DFT results

[r2SCAN meta-GGA] Ni7GaAs2 in I4/mmm, +2% (001) biaxial strain: perpendicular strain ε_⊥ along the (001) normal = -2.931 %
[r2SCAN meta-GGA] Zr6RuRh in I4/mmm, -3.6% (001) biaxial strain: perpendicular strain ε_⊥ along the (001) normal = 4.860 %
[r2SCAN meta-GGA] La3Mg4Lu in P4/mmm, +0.75% biaxial strain in the (001) plane: perpendicular strain ε_⊥ along the (001) normal = -0.946 %
[GGA-PBEsol] Fe2Ru9Cu in P4/mmm, +1.5% (001) biaxial strain: perpendicular strain ε_⊥ along the (001) normal = -1.434 %
[HSE06 hybrid DFT] PbSnO3 in I4/mcm, +0.75% (001) biaxial strain: perpendicular strain ε_⊥ along the (001) normal = -0.609 %
[GGA-PBEsol] scheelite-type NaO4I, -1% (001) biaxial strain: perpendicular strain ε_⊥ along the (001) normal = 0.790 %
[GGA-PBEsol] Nb2MnFeIr2Al2 in P-4m2, +1.5% biaxial strain in the (001) plane: perpendicular strain ε_⊥ along the (001) normal = -1.544 %
[r2SCAN meta-GGA] Ni2AuZn in I4/mmm, -2.25% (001) biaxial strain: perpendicular strain ε_⊥ along the (001) normal = 3.718 %
[r2SCAN meta-GGA] LaAuGa6 in P4/mmm, +3% (001) biaxial strain: perpendicular strain ε_⊥ along the (001) normal = -2.215 %
[r2SCAN meta-GGA] Rh3Ni3Ru2Al8 in P4/mmm, +1% (001) biaxial strain: perpendicular strain ε_⊥ along the (001) normal = -0.799 %
[r²SCAN+D3(BJ)] Pd5SnTe2 in I4/mmm, -2% (001) biaxial strain: perpendicular strain ε_⊥ along the (001) normal = 1.876 %
[r2SCAN meta-GGA] La3Ni2S6 in I4/mmm, -2.4% (001) biaxial strain: perpendicular strain ε_⊥ along the (001) normal = 1.528 %